Computed values

triclinic Cu5Pt4Rh in P-1 | r²SCAN | bare plasma frequency ωpl 3.33 eV | Fermi velocity vF (rms) 3.12 ×10⁵ m/s | resistivity–mean free path product (ρλ) 16.0 ×10⁻¹⁶ Ω m² | minimum plasma energy ħω_p 2.56 eV | max. plasma freq. 3.91 eV | ρ0λ along the best axis 12.4 ×10⁻¹⁶ Ω m²
cubic GaNi6Sc12 in Im-3 | r²SCAN | bare plasma frequency ωpl 1.66 eV | Fermi velocity vF (rms) 1.54 ×10⁵ m/s | resistivity–mean free path product (ρλ) 30.9 ×10⁻¹⁶ Ω m² | charge-current spin polarization Pj 1 %
rhombohedral Ga4Zn3 in R-3 | r²SCAN | bare plasma frequency ωpl 8.50 eV | Fermi velocity vF (rms) 11.4 ×10⁵ m/s | resistivity–mean free path product (ρλ) 8.17 ×10⁻¹⁶ Ω m² | minimum plasma energy ħω_p 7.85 eV | max. plasma freq. 8.81 eV | ρ0λ along the best axis 7.73 ×10⁻¹⁶ Ω m²
monoclinic Pt8CoMn2 in C2/m | r²SCAN | bare plasma frequency ωpl 2.98 eV | Fermi velocity vF (rms) 2.63 ×10⁵ m/s | resistivity–mean free path product (ρλ) 17.5 ×10⁻¹⁶ Ω m² | minimum plasma energy ħω_p 2.81 eV | max. plasma freq. 3.15 eV | ρ0λ along the best axis 16.0 ×10⁻¹⁶ Ω m²
orthorhombic Au2Sb in Cmcm | r²SCAN | bare plasma frequency ωpl 7.24 eV | Fermi velocity vF (rms) 10.5 ×10⁵ m/s | resistivity–mean free path product (ρλ) 10.7 ×10⁻¹⁶ Ω m² | minimum plasma energy ħω_p 6.86 eV | max. plasma freq. 7.82 eV | ρ0λ along the best axis 9.56 ×10⁻¹⁶ Ω m²
rhombohedral Ga3CuHf2 in R-3m | r²SCAN | bare plasma frequency ωpl 3.67 eV | Fermi velocity vF (rms) 3.99 ×10⁵ m/s | resistivity–mean free path product (ρλ) 15.8 ×10⁻¹⁶ Ω m² | minimum plasma energy ħω_p 3.38 eV | max. plasma freq. 3.81 eV | ρ0λ along the best axis 14.9 ×10⁻¹⁶ Ω m²
tetragonal Bi4AgRhLa2 in P-4m2 | r²SCAN+rVV10 | bare plasma frequency ωpl 3.60 eV | Fermi velocity vF (rms) 4.87 ×10⁵ m/s | resistivity–mean free path product (ρλ) 20.3 ×10⁻¹⁶ Ω m² | minimum plasma energy ħω_p 2.14 eV | max. plasma freq. 4.14 eV | ρ0λ along the best axis 15.5 ×10⁻¹⁶ Ω m²
SrMg2Ge2 in I4/mmm | r²SCAN | bare plasma frequency ωpl 2.79 eV | Fermi velocity vF (rms) 5.58 ×10⁵ m/s | resistivity–mean free path product (ρλ) 36.9 ×10⁻¹⁶ Ω m² | minimum plasma energy ħω_p 2.75 eV | max. plasma freq. 2.88 eV | ρ0λ along the best axis 32.8 ×10⁻¹⁶ Ω m²